{"formula": "Li4Be3(PO4)3Br", "sg": "P-43n", "case": "at 300 K", "xc": "r²SCAN", "cubic anharmonicity of the forces at classical thermal amplitudes as a percentage of the harmonic term": 14, "percentage contribution of four-phonon processes to the scattering of heat-carrying phonons": 6, "percentage contribution of tunneling to thermal conductivity": 6}
{"formula": "hexagonal yttrium indium oxide", "sg": "P6_3cm, #185", "case": "at 600 kelvin", "xc": "r²SCAN", "median heat-carrier MFP [nm]": 46, "median phonon group velocity (heat-carrying modes) [km/s]": 3.1, "thermal-conductivity-weighted median phonon lifetime [ps]": 11}
{"formula": "Ag3BO3 (silver orthoborate)", "sg": "R-3c, #167", "case": "hole carriers", "xc": "r2SCAN+SOC", "remark": "The undoped crystal's own electrons and holes change the coefficient by 10 μV/K or more up to 10¹⁸ per cm³ at 900 K, and the second set's often at heavier doping and lower temperature too. Those values hang on the gap, and on giving electrons and holes the same relaxation time. r2SCAN usually makes a gap too narrow. HSE06 gives these bands a gap of 2.20 eV", "900 K Seebeck coefficient when doped to 1e+18 carriers per cubic centimeter [μV K⁻¹]": 378, "900 K Seebeck coefficient when doped to 1e+19 carriers per cubic centimeter [μV K⁻¹]": 606, "900 K Seebeck coefficient when doped to 1e+20 carriers per cubic centimeter [μV K⁻¹]": 414, "900 K Seebeck coefficient when doped to 1e+21 carriers per cubic centimeter [μV K⁻¹]": 217}
{"formula": "Pb2Cu3O2(NO3)2(SeO3)2", "sg": "Cmc2_1, #36", "xc": "r2SCAN+rVV10", "rms displacement of Pb along the a axis at 298 K [Å]": 0.119, "rms vibrational amplitude of Pb in the b direction at 298 K [Å]": 0.107, "u_rms of Pb along c at 298 K [Å]": 0.099, "rms displacement of Cu along the a axis at 298 K [Å]": 0.106, "rms vibrational amplitude of Cu in the b direction at 298 K [Å]": 0.100, "u_rms of Cu along c at 298 K [Å]": 0.099}